formula; space group; case; theory; result; experiment
cubic ScBiO₃; #221; -; GGA-PBEsol; "density 7.705 g/cm³; mean distance to the nearest neighbour 2.178 Å; lattice constant a 4.022 Å; mean distance from the Sc site to its 6 nearest neighbours 2.011 Å"; -
hexagonal HfTe₂; #186; -; PBE+D3(BJ); "density 8.234 g/cm³; mean distance to the nearest neighbour 2.871 Å; lattice constant a 3.882 Å; lattice constant c 13.40 Å; mean distance from the Te site to its 3 nearest neighbours 2.872 Å"; -
rhombohedral VZrC₂; #166; -; GGA-PBE; "density 6.308 g/cm³; mean distance to the nearest neighbour 2.186 Å; lattice constant a 3.144 Å; mean distance from the Zr site to its 6 nearest neighbours 2.296 Å"; -
monoclinic Pb₆SiC₅; #8; -; r²SCAN; "density 8.425 g/cm³; mean distance to the nearest neighbour 2.074 Å; lattice constant a 15.93 Å; lattice constant b 3.218 Å; lattice constant c 11.19 Å; β of the conventional cell 113.8 °"; -
Ti4WCN4; Imm2; -; GGA-PBE; "density 7.508 g/cm³; mean distance to the nearest neighbour 2.129 Å; lattice constant a 3.014 Å; lattice constant b 4.268 Å; lattice constant c 15.24 Å; mean distance from the W site to its 6 nearest neighbours 2.153 Å"; -
trigonal Ge₂BiGaTe₅; #156; P3m1 order with 30% unlike pairs; rev-vdW-DF2; "density 6.732 g/cm³; mean distance to the nearest neighbour 2.923 Å; lattice constant a 4.211 Å; lattice constant c 34.11 Å"; -
hexagonal ordered In₀.₂₅Al₀.₇₅; #187; -; GGA-PBEsol; "density 4.331 g/cm³; mean distance to the nearest neighbour 2.864 Å; lattice constant a 2.975 Å; lattice constant c 9.793 Å; mean distance from the In site to its 12 nearest neighbours 3.067 Å"; -
rhombohedral AlLaO₃; -; -; GGA-PBEsol; "density 6.583 g/cm³; mean distance to the nearest neighbour 2.016 Å; lattice constant a 5.353 Å; lattice constant c 13.05 Å; mean distance from the La site to its 12 nearest neighbours 2.675 Å"; density = 6.532 g/cm³ (perovskite, from unit-cell volume), a = 3.79 Å (rhombohedrally distorted perovskite, pseudo-cubic cell)
trigonal PbSi₃C₂Ge₂; #156; -; rev-vdW-DF2; "density 5.805 g/cm³; mean distance to the nearest neighbour 2.240 Å; lattice constant a 3.112 Å; lattice constant c 31.42 Å; mean distance from the Pb site to its first shell of neighbours 3.153 Å"; -
zincblende CdS; -; -1.5% biaxial strain in the (110) plane; GGA-PBEsol; "density 4.906 g/cm³; mean distance to the nearest neighbour 2.512 Å; shortest distance from Cd to its first shell of neighbours 2.512 Å; longest distance from Cd to its first shell of neighbours 2.517 Å; strain normal to the (110) plane 1.587 %"; unstrained CdS (cubic, F-43m): density = 4.82 g/cm³
LiScS2; P3m1; -; GGA-PBE; "density 2.125 g/cm³; mean distance to the nearest neighbour 2.418 Å; lattice constant a 3.985 Å; lattice constant c 19.77 Å; mean distance from the Sc site to its first shell of neighbours 2.515 Å"; -
monoclinic ordered ZnTe₀.₅S₀.₅; #8; -; r²SCAN; "density 5.087 g/cm³; mean distance to the nearest neighbour 2.415 Å; lattice constant a 7.037 Å; lattice constant b 12.13 Å; lattice constant c 6.662 Å; β of the conventional cell 90.01 °"; -